Calculated properties

hexagonal lanthanum oxide (space group P-3m1), silicon substituting for lanthanum, charge 0, spin 1/2, about Cs symmetry, nucleus: La with 7 O at 2.33 to 2.84 Å, 3.8 Å from the atom with the most spin by r2SCAN on HSE06 geometries (remark: hardly checked against measurements for such a metal; this charge is never the stable one; probably depends on the cell's size; the orbital term is left out, and may be large; the isotropic part lacks core polarization) => A_iso(¹³⁹La) 58.4 MHz, anisotropic ¹³⁹La hyperfine coupling constant b (A∥ = a + 2b) 4.59 MHz